| crystal | symmetry | method | remark | result | experiment |
|---|---|---|---|---|---|
| Be1 Br1 F1 | C222$_{1}$, no. 20 | r2SCAN+rVV10 | - | ΔE$_{f}$ -2.30 eV/atom | - |
| Cr2 O7 V2 | P$\bar{1}$, no. 2 | r2SCAN+U | - | calculated lowest direct bandgap 0.75 eV | - |
| Ir2 Si1 Zr2 | C2/m, no. 12 | PBE | - | V/N 17.6 Å3/atom | - |
| Li2BeGeO4 | I-4 | PBE0 | - | net magnetic moment μ 0.00 μB/atom | - |
| manganese disulfide | P$\bar{3}$m1, no. 164 | HSE06 | - | calculated lowest direct bandgap 0.98 eV | - |
| rhenium tetrachloride | Cmce, no. 64 | HSE06 | - | calculated band gap E$_{g}$ 1.55 eV | - |
| CuPt-ordered In2SbAs | R3m | PBE | - | ΔE$_{f}$ -0.16 eV/atom | - |
| Mg2MnO4 | P4122 | r2SCAN+U | the magnetic order is undecided | net magnetic moment μ 0.43 μB/atom | - |
| scheelite-type CaMoO4 | I41/a | r2SCANh | - | ΔE$_{f}$ -2.73 eV/atom | formation enthalpy = -1544.6 kJ/mol (298 K) |
| sodium hexachlorotitanate(III) | P2$_{1}$/c, no. 14 | r2SCAN+U | the magnetic order is undecided | net magnetic moment μ 0.10 μB/atom | - |
| NaFeF4 | Fdd2 | r²SCAN | - | net magnetic moment μ 0.00 μB/atom | - |
| Mg1 Nb1 Sn1 | P4/nmm, no. 129 | PBE | - | crystallographic density D$_{x}$ 6.09 g/cm3; energy above the lowest-energy combination of other phases 17 meV per atom; cohesive energy E$_{c}$ 4.05 eV/atom; DOS(E$_{F}$) 0.41 per eV per atom | - |
| MgB2O4 | P21/c | PBE0 | - | calculated band gap E$_{g}$ 7.35 eV | - |
| B1 Cs3 P2 | R$\bar{3}$m, no. 166 | r2SCAN+rVV10 | - | ΔE$_{f}$ -0.58 eV/atom | - |
| Br4 Cl5 P1 | P1, no. 1 | r2SCAN+rVV10 | - | net magnetic moment μ 0.00 μB/atom | - |
| CsMn2Zn2As3 | P4mm | r²SCAN | - | ΔE$_{f}$ -0.50 eV/atom | - |